First-principles data

ordered Hf0.5Zr0.5S2, two-dimensional (2D) nanosheet, +2% uniaxial strain in its plane, at right angles to a shortest lattice vector | PBE+SOC | computed smallest direct gap: 1.193 eV
HfZrO4 [Pmmn], +1.5% biaxial strain in the (001) plane | GW (G0W0@PBEsol) | computed smallest direct gap: 5.714 eV
yttrium orthoaluminate [R-3c], +3% biaxial strain in the (0001) plane, other dimensions held | HSE06@PBE | computed smallest direct gap: 6.524 eV
CuAu-ordered Ga0.5Al0.5N [P-4m2], -3% uniaxial strain along [001] | revTPSS | computed smallest direct gap: 2.775 eV
Al2PCl2Br [P2/m], +3% shear strain between [001] and [010] | PBE+D3(BJ) (remark: doubtful: the cell may not be fully relaxed) | computed smallest direct gap: 1.925 eV
Hf3S4Se2 [P-3m1], -1% biaxial strain in the (0001) plane | rev-vdW-DF2 (remark: doubtful: the gap is so narrow that the bands may be crossed or inverted) | computed smallest direct gap: 0.928 eV
GaAsP2S6 [R3] | PBE0@PBE | computed smallest direct gap: 2.509 eV
ScPb2TaO6 (scandium lead tantalum oxide) [Amm2], +1% biaxial strain in the (001) plane | HSE03 | computed smallest direct gap: 3.762 eV